First-principles data

We ran r2SCAN+SOC on the (100) surface of tantalum vanadium silicide (TaVSi) [P4/nmm] (8.8 Å thick layer) and found that its surface formation energy is 2.94 J m-2.

We ran vdW-DF-cx on the (101) surface of KRh2P2 [I4/mmm] (7.4 Å film) (remark: doubtful: it includes the strain energy of another functional's geometry) and found that its surface formation energy is 1.27 J m-2.

When the (10-10) surface of Sc3Ir2In3 intermetallic [P-62m] (19.2 Å thick layer) is calculated with r2SCAN+D3(BJ)-ATM+SOC (remark: doubtful: it includes the strain energy of another functional's geometry), the surface formation energy is 1.83 J m-2.

We ran vdW-DF3-opt2 on a Sr2SiF8(001) slab [C2/m] (8.7 Å thick layer) (remark: doubtful: it includes the strain energy of another functional's geometry) and found that its surface formation energy is 0.63 J m-2.

When the (001) surface of GaAl2PAs2 [Immm] (5.7 Å film) is calculated with r2SCAN+D3(BJ) (remark: doubtful: it includes the strain energy of another functional's geometry), the surface formation energy is 1.12 J m-2.

When the (110) surface of La2CrGa6 [Fm-3m] (6.3 Å film) is calculated with PET-OMat-S (machine-learned potential) (remark: not the ground state), the surface formation energy is 1.07 J m-2.

When a MgCd2S2Se(100) slab [Imm2] (6.2 Å thick layer) is calculated with r2SCAN meta-GGA, the surface formation energy is 0.52 J m-2.

We ran BEEF-vdW on the (100) surface of ScNb2Si2 [P4/mbm] (17.1 Å film) (remark: doubtful: it includes the strain energy of another functional's geometry) and found that its surface formation energy is 2.65 J m-2.

We ran HSE06 hybrid DFT on the (110) surface of SrAuBi [F-43m] (12.5 Å film) (remark: doubtful: it includes the strain energy of another functional's geometry) and found that its surface formation energy is 0.49 J m-2.

We ran MS2 on the (110) surface of CaMgGa2 intermetallic [Fm-3m] (4.9 Å thick layer) and found that its surface formation energy is 0.67 J m-2.

When the (110) surface of Cs2Te3 [Cmc21] (20.6 Å film) is calculated with DFT (PBEsol), the surface formation energy is 0.17 J m-2.

We ran HSE12 on the (010) surface of scandium titanium ruthenium silicide (Sc2TiRu3Si3) [Amm2] (17.4 Å thick layer) (remark: doubtful: it includes the strain energy of another functional's geometry) and found that its surface formation energy is 2.47 J m-2.

We ran DFT-LDA on the (110) surface of Ba4Mg3Ag intermetallic [P4/mmm] (14.8 Å thick layer) (remark: doubtful: it includes the strain energy of another functional's geometry) and found that its surface formation energy is 0.64 J m-2.

When the (001) surface of HfIn2 [I41/amd] (6.7 Å film) is calculated with r2SCAN+SOC (remark: doubtful: it includes the strain energy of another functional's geometry), the surface formation energy is 1.26 J m-2.

We ran DFT (PBEsol) on the (100) surface of manganese platinum silicide (MnPt7Si2) [I4/mmm] (7.9 Å thick layer) (remark: not the ground state) and found that its surface formation energy is 2.06 J m-2.

We ran HSE06 hybrid DFT on the (11-20) surface of Cs3Rb3Bi2 [P3m1] (6.4 Å film) (remark: doubtful: it includes the strain energy of another functional's geometry) and found that its surface formation energy is 0.12 J m-2.

We ran MACE-MPA-0 (machine-learned potential) on the (010) surface of CoCu7 intermetallic [P2_1/m] (3.7 Å thick layer) and found that its surface formation energy is 1.60 J m-2.

We ran r2SCAN+D3(BJ)+SOC on a CuBiSF2(100) slab [Cmcm] (5.8 Å thick layer) (remark: doubtful: it includes the strain energy of another functional's geometry) and found that its surface formation energy is 0.58 J m-2.

When the (110) surface of Sc2NiAl [P4/mmm] (11.3 Å film) is calculated with r2SCAN meta-GGA, the surface formation energy is 1.49 J m-2.

When an ordered In0.6Al0.4Sb(100) slab [I-4m2] (9.0 Å thick layer) is calculated with HSE12s (remark: doubtful: it includes the strain energy of another functional's geometry), the surface formation energy is 0.50 J m-2.

When the (110) surface of ZrPtIn intermetallic [F-43m] (11.2 Å thick layer) is calculated with r2SCAN meta-GGA, the surface formation energy is 1.47 J m-2.

When the (110) surface of rubidium lanthanum osmium oxide (Rb2LaOsO6) [Fm-3m] (9.0 Å thick layer) is calculated with MACE-MPA-0 (machine-learned potential), the surface formation energy is 0.72 J m-2.

We ran DFT (PBEsol) on the (0001) surface of TiCu3 intermetallic [P6_3/mmc] (8.3 Å thick layer) and found that its surface formation energy is 1.97 J m-2.

When an antifluorite dimagnesium carbide(111) slab (18.8 Å thick layer) is calculated with HSE12s (remark: doubtful: it includes the strain energy of another functional's geometry), the surface formation energy is 0.98 J m-2.